When the bond-breaking step HCOOH* → CHOH* + oxygen adatom on molybdenum (321) with a preadsorbed N(CH3)2 density of 3.6 nm⁻² (1.11 nm² cell) is calculated with RPBE//rev-vdW-DF2 (remark: any barrier to entering the layer is left out), the transition-state level on the energy profile, with the gas-phase reactant as zero is 0.29 eV.